compound, system, theory, remark, result
"Si(100)-(2×1), with one F on each dimer atom", "etch step (*Si)GeF3 + *Si-F → *Si + *Si + GeF4(g) (GeF4 leaving, with a neighbour's F; once the site has reacted with 2 F2; Ge in place of the reacting Si atom), 1.18 nm² cell", HSE06-D3(BJ)//r2SCAN+rVV10 with a ωB97M-V cluster correction, r2SCAN+rVV10 missed its lab check on desorption, ΔEr for forming the separated products 2.64 eV; product desorption energy 0.44 eV
the reaction SiCl* → Cl* + Si* on Si-terminated tetragonal MoSi2(112), -, r2SCAN+rVV10//rev-vdW-DF2, not checked against measurements; the surface itself rearranges, reaction energy for separately adsorbed reactants and products -0.56 eV